crystal	symmetry	case	method	remark	isotropic hfcc a(³¹P) [MHz]	dipolar ³¹P hyperfine coupling T (A∥ = A_iso + 2T) [MHz]
zinc-blende GaP	#216	ruthenium dopant on a gallium site (RuGa), charge -1, spin 1, about C3v symmetry, nucleus: P with 4 Ga at 2.36 to 2.38 Å, 5.98 Å from the atom with the most spin, mean of 3 alike	DFT-HSE06	the ground state is unsure; the isotropic part lacks core polarization	12.5	1.05
zinc-blende InP	-	phosphorus–phosphorus defect pair (PIn–PIn), charge +1, spin 1/2, about C1 symmetry, nucleus: P with 3 In at 2.55 to 2.56 Å and 1 P at 2.63 Å, with the most spin	DFT-HSE06	this charge is never the stable one; the isotropic part lacks core polarization	939	91.6
hafnon (HfSiO₄)	-	vacancy–phosphorus defect pair (VHf–PSi), charge 0, spin 1/2, about C1 symmetry, nucleus: P with 4 O at 1.50 to 1.56 Å, part of the defect, 4.4 Å from the atom with the most spin	r2SCAN on HSE06 geometries	this charge is never the stable one; the isotropic part lacks core polarization	-0.70	0.32
zircon (ZrSiO₄)	-	vacancy–phosphorus defect pair (VO–PSi), charge 0, spin 1/2, about Cs symmetry, nucleus: P with 3 O at 1.60 to 1.63 Å, part of the defect, 3.08 Å from the atom with the most spin	DFT-HSE06	the isotropic part lacks core polarization	945	22.6
wurtzite GaN	-	phosphorus–manganese defect pair (PN–MnGa), charge 0, spin 2, about C3v symmetry, nucleus: P with 1 Mn at 2.24 Å and 3 Ga at 2.24 Å, part of the defect, 2.24 Å from the atom with the most spin	DFT-HSE06	the isotropic part lacks core polarization	-65.9	-18.7